Computed values

- reaction of the OH⁻ anion with Si(SiH3)2(OH)–GeH3 (model compound for SiGe) that cleaves the Si–Ge linkage in water, 3 further explicit waters, etchant at 1 mol/L, associative path: r2SCAN-D4/SMD//B3LYP-D4 (remark: this method missed its lab check; no saddle was found, so a constrained structure stands in for it) Gibbs energy of the second transition state relative to the separated reactants (Si-Ge breaks, 25 °C) 5.2 kJ/mol
- beta-Si3N4 [P63/m], C on Si's site next to C on Si's site, net spin 0 μB at charge -2 and 1 μB at charge -3, in a metastable form at charge -2: HSE06 (remark: it has rearranged away from the named sites; one charge is never the lowest (negative U); such values missed their lab check) relaxation energy (charge -2, from the geometry of charge -3) 1.45 eV, relaxation energy (charge -3, from the geometry of charge -2) 2.24 eV
- baddeleyite (ZrO2), Nb replacing Zr neighboring Si replacing Zr (Nb_Zr–Si_Zr), charge 0, spin 1/2, about C1 symmetry, nucleus: Zr with 7 O at 2.03 to 2.36 Å, 3.5 Å from the atom with the most spin: HSE06 (remark: hardly checked against measurements for such a metal; the isotropic part is numerically unsure by about 3 MHz; the isotropic part lacks core polarization) isotropic ⁹¹Zr hyperfine coupling a -5.95 MHz
- unpassivated clean GaSb(110) surface, reaction As2(g) → As2* (adsorption of a growth species), 1.58 nm² cell: HSE06-D3(BJ)//r2SCAN+rVV10 (remark: not checked against measurements; includes a rearrangement of the surface) adsorption energy (negative if bound) -1.97 eV
- gaseous Al(AsH3), name: (arsine)aluminium: binary-encounter-Bethe (BEB) theory on G0W0 levels//ωB97X-D3(BJ) (remark: this method missed its lab check) peak total electron-impact ionization cross section 11.0 Å²
- bare hexagonal La2O3(0001), N atom (bonded to H and 2 Si, and to La of the surface) of intact adsorbed SiMe3(NHSiMe3), coverage 0.83 per nm²: r2SCAN ΔSCF on r2SCAN+rVV10 geometries (remark: its lab check passed, but had no case like this; a little less sure, as it converged slowly) core-level N 1s binding energy (from the vacuum level of the adsorbate-free surface, calibrated to one measured line) 402.73 eV
- YF3(010) facet, reaction Y* + 3 F* + 2 CH3OH(g) → Y vacancy + YF(OCH3)2(g) + 2 HF(g) at a top Y atom (originally bonded to 8 F), 1.66 nm² cell: RPBE//r2SCAN+rVV10 (remark: r2SCAN+rVV10 missed its lab check on which materials etch) overall reaction energy per atom removed 4.72 eV
- Pd at the Σ17 (530)[001] symmetric tilt grain boundary in bcc Mo, most stable site, one solute atom per 0.87 nm²: r2SCAN shortest Pd-Mo distance from the solute 2.52 Å, Bader charge of the Pd solute -0.97 e, Voronoi volume of the Pd solute 16.3 Å³
- amorphous In-Ga oxide (In:Ga = 3:1), In atom (bonded to 5 O and 1 H; to 5 O without the defect; 1.94 Å from the defect) at interstitial H (charge -1; as H on metal; nearest metals In at 1.8 Å, In at 1.9 Å, Ga at 2.8 Å, In at 3.1 Å and In at 3.4 Å): HSE06 on r2SCAN geometries (remark: such values missed their lab check, which had only other elements; a learned potential made the glass; usually not the lowest form at this charge) quadrupole coupling C_Q of ¹¹⁵In 144 MHz
- ceria (CeO2) [Fm-3m], Rh replacing Ce (Rh_Ce), in the growth that favours it most, with chemical potentials relative to the elements of -0.41 eV for Rh and -8.7 eV for Ce: r2SCAN with HSE06 band edges (remark: not checked against measurements) formation energy with Fermi level at valence band top (charge 0) 3.02 eV, formation energy with Fermi level at valence band top (charge -1) 5.05 eV, formation energy with Fermi level at valence band top (charge -2) 7.58 eV, formation energy with Fermi level at valence band top (charge -3) 10.05 eV, formation energy with Fermi level in mid gap 3.02 eV
- the aqueous cleavage of the Si-Br bond of Si(SiH3)3-Br (a cluster model of silicon after a halogen's etch) by F⁻, no further explicit waters, etchant at 1 mol/L, direct path with no adduct: ωB97M-V/SMD//B3LYP-D4 (remark: this method missed its lab check; rough, as its top isn't a saddle; with so few waters the barrier may be far off) Gibbs energy barrier at 25 °C (largest rise from the reactants or any minimum reached first) 19.2 kJ/mol, log10 of the Eyring rate per bond in s⁻¹ (25 °C, 1 mol/L of etchant) 9.4, log10 of the second-order Eyring rate constant per bond in L mol⁻¹ s⁻¹ (25 °C, dilute limit) 9.4
- aluminum solute at the Σ7 CSL symmetric tilt boundary (321)[-111] in fcc iridium, one solute atom per 0.83 nm²: r2SCAN (remark: only its sign was checked against measurements) Rice-Wang change in the work of separation per solute atom (negative if embrittling) (solute at its most stable site on either fracture surface) -0.93 eV, change in the work of separation per area (solute at its most stable site on either fracture surface) -0.18 J/m²
- CHC adlayer on Al-terminated D0_23 ZrAl3(110), 1.47 nm² cell: rev-vdW-DF2 (remark: the surface itself rearranges; lies above a mixture of thinner and denser layers in rev-vdW-DF2) work function (10.9 per nm²) 3.32 eV, mean Bader charge per adsorbate (10.9 per nm²) -1.98 e
- NbAl3 [I4/mmm], Ir on Al's site, the lowest of the inequivalent sites: r2SCAN (remark: not checked against measurements) solution energy (against bulk Ir and bulk Al) 0.25 eV
- ferroelectric o-phase (Pca21) Hf0.5Zr0.5O2 (001) layer between two grounded Mo (110) contacts, 8 cation planes thick, ordered alloy, bcc Mo strained to fit the film, abrupt single-domain model, polarization counted from cubic fluorite, polarized from bottom to top, with one added O atom between cation planes 3 and 4 from the bottom, one per 79 Å², neutral cell, planes counted from the interface that the polarization points away from: r2SCAN+rVV10 (remark: not checked against measurements) defect-induced band shift relative to the Fermi level in cation plane 7 -0.01 eV, defect-induced band shift relative to the Fermi level in cation plane 8 0.00 eV
- SiH2Cl adsorbate on Ni/Si-terminated NiSi(111) with a preadsorbed iPr-dad density of 0.6 nm⁻², 1.54 nm² cell, iPr-dad: 1,4-diisopropyl-1,4-diazabutadiene: optB88-vdW//rev-vdW-DF2 (remark: the same calculation in rev-vdW-DF2 missed its lab check on clean surfaces; the clean surface's cell may differ in width) change in adsorption energy from the clean surface (positive if weaker) -0.10 eV
- reaction Al(CH3)2Cl* → Al(CH3)2* + Cl* on Al-terminated γ-TiAl(110) precovered with 8.8 CH3 per nm², 1.37 nm² cell: harmonic transition-state theory on RPBE//rev-vdW-DF2 (remark: the layer has a lower arrangement that the search missed; the barrier may be too high, as the path starts above the reactants' lowest state; the saddle has no imaginary mode on a rigid slab; the surface itself rearranges; counts from the reactant's rearranged layer; the top may be too high, as its layer is in a higher form than the reactant's; the search may have missed a lower arrangement of the layer; may include a further rebuilding of the surface; the layer is metastable; may be too fast, as any rise to the separated fragments isn't counted) log10 of the reaction probability per collision from the gas (300 °C, if the layer doesn't block it) -32.6
- hydroxylated m-HfO2(001) surface with 7.6 nm⁻² of bridging OH, reaction O-H* + O-SiH3* → (O)2SiH2* + H2 (later ligand exchange; following O-H* + SiH3(NiPr2) → O-SiH3* + HNiPr2; the grafted Si is bonded to one O of the surface), 1.06 nm² cell: RPBE//r2SCAN+rVV10 (remark: r2SCAN+rVV10 missed its lab check on barriers; may be largely strain) activation barrier 0.88 eV, reverse barrier (from the adsorbed products) 0.71 eV
- OsSi [Pm-3m], reconfigured defect derived from N substituting for Os: PBEsol (remark: not checked against measurements; a host atom left its site as it relaxed) formation energy relative to that of N's most stable site (extreme Os-rich limit, where a native defect costs no energy) 2.33 eV, formation energy relative to that of N's most stable site (extreme Si-rich limit, where a native defect costs no energy) 0.00 eV, formation energy relative to that of N's most stable site (chemical potentials midway between their two extremes) 0.04 eV
- amorphous 10:1:1 indium-gallium-zinc oxide, O atom (bonded to 2 In and 1 Zn; to 3 In and 1 Zn without the defect; 2.74 Å from the defect) at an O vacancy (charge 0; the missing O was bonded to 4 In; nearest metals In at 1.4 Å, In at 2.1 Å, In at 2.2 Å, In at 2.5 Å and In at 3.8 Å): LAK on r2SCAN geometries (remark: such values missed their lab check; a learned potential made the glass; it may ionize in a larger cell) quadrupole coupling C_Q of ¹⁷O -3.08 MHz
- t-phase ZrO2 (space group P42/nmc) with 3.12 cation% Si and 3.12 cation% Sn, stress-free, one quasi-random Zr30SiSnO64 cell: r2SCAN+rVV10 (remark: not checked against measurements) Hill bulk modulus 177 GPa, Hill shear modulus 48 GPa
- hydroxylated α-Al2O3(0001), with 15.3 bridging OH per nm², band of the antisymmetric Ru-C stretch of C bonded to O and Ru (mixed with the skeletal bend at Ru bonded to six C and O; one mode per cell) at the reacting site after the step Ru(chd)(CO)3 → Ru(chd)(CO)2* + CO (chd = 1,3-cyclohexadiene), 1.4 nm² cell: rev-vdW-DF2 (remark: such values missed their lab check in r2SCAN+rVV10; the product may have lower forms) harmonic wavenumber 482 cm-1
- TiSi2 [Fddd], one I atom captured by the Ti monovacancy, I next to 4 Ti and 10 Si, one Si atom moved from its own site to a site of Ti: r2SCAN Bader charge of I -0.59 e, Bader volume of I 22.5 Å³
- adsorbate-free Al(111) surface, ordered monolayer of the carboxylic acid C12H24O2 (R-COOH → RCOO* + ½ H2, R = undecyl), 3.63 molecules per nm², 1 per cell: BEEF-vdW on rev-vdW-DF2 geometries (remark: not checked against measurements; a thicker slab binds a little more weakly) reaction energy per molecule (from the uncoated surface and the gas, negative if favourable) -2.40 eV
- 5-atom Mg cluster on the Ta(110) surface, lowest flat-lying form: r2SCAN+rVV10 shortest Mg-Mg distance within the cluster 3.10 Å, shortest distance to a surface Ta atom 2.87 Å, net Bader charge on the cluster 4.64 e, net Hirshfeld spin moment on the cluster 0.0 μB, adhesion energy against the free cluster frozen in this shape (positive if bound) 10.24 eV
- the gas-phase dissociation BMe2(hfac) → BMe(hfac) + CH3, hfac: hexafluoroacetylacetonato: r2SCAN-D4//ωB97X-D3(BJ) (remark: not checked against measurements) bond dissociation energy at 0 K 1.46 eV
- amorphous gallium zinc oxide with an atomic Ga:Zn ratio of 1:2, Ga atom (bonded to 4 O; 3.33 Å from the defect) at interstitial H (charge -1; as a hydroxyl; nearest metals Zn at 2.4 Å, Zn at 2.6 Å, Zn at 2.6 Å, Zn at 2.6 Å and Zn at 2.7 Å): LAK on r2SCAN geometries (remark: such values missed their lab check; a learned potential made the glass; metals trap two of the electrons, and in HSE06 such forms are almost never as stable as charge +1; includes a lasting rearrangement of the glass) quadrupole coupling C_Q of ⁷¹Ga 11.8 MHz
- the gas-phase insertion Ti(CH3)2Cp2 + SiCl2 → Ti(SiCl2CH3)(CH3)Cp2: r2SCAN-D4//ωB97X-D3(BJ) (remark: the same calculation in ωB97M-V missed its lab check on transition metals' reaction enthalpies) reaction enthalpy at 298 K -242.5 kJ/mol
- cubic BAs [F-43m], Mo on B's site, neutral, 1 unpaired electron, 1e20 defects/cm³: HSE06 (partly with r2SCAN force constants) + T-matrix and Boltzmann transport (remark: the same calculation in r2SCAN missed its lab check; leaves out scattering by the defect's spin or reorientation; rough, as its electronic state depends on the k-points) mean phonon-defect scattering rate from the force-constant change alone (1.5 THz) 0.59 ns⁻¹, mean phonon-defect scattering rate from the force-constant change alone (2 THz) 2.0 ns⁻¹, mean phonon-defect scattering rate from the force-constant change alone (3 THz) 18 ns⁻¹, mean phonon-defect scattering rate from the force-constant change alone (4 THz) 160 ns⁻¹, mean phonon-defect scattering rate from the force-constant change alone (6 THz) 78 ns⁻¹, mean phonon-defect scattering rate from the force-constant change alone (8 THz) 41 ns⁻¹
- MgAl2O4 spinel [Fd-3m], Nb on Mg's site: DD-RSH-CAM distance from the Nb atom to its nearest neighbour, O (charge 0) 2.01 Å, displacement of the Nb atom from the lattice site (charge 0) 0.28 Å, distance from the Nb atom to its nearest neighbour, O (charge -1) 1.99 Å, displacement of the Nb atom from the lattice site (charge -1) 0.30 Å, distance from the Nb atom to its nearest neighbour, O (charge -2) 1.99 Å, displacement of the Nb atom from the lattice site (charge -2) 0.43 Å
- diamond cubic Si [Fd-3m], Zn on Si's site next to interstitial Cr, charge +1, spin 3/2, about C3v symmetry, nucleus: Zn with 4 Si at 2.28 to 2.55 Å and 1 Cr at 2.45 Å, part of the defect, 2.45 Å from the atom with the most spin: PBEsol on HSE06 geometries (remark: may be spin-contaminated) quadrupole coupling eQVzz/h of ⁶⁷Zn -49.3 MHz, net spin on the atom (in its Voronoi cell) -0.058 electrons
- Ti5Si3 [P63/mcm], N at a vacancy of Si near Si on Ti's site, replacing one 4d Ti atom: RPBE + defect scattering theory (remark: not checked against measurements; only the initial slope, as a whole at.% may add far less; probably only metastable against splitting into two defects) residual resistivity in the dilute limit (averaged over directions) 114 μΩ cm per at.%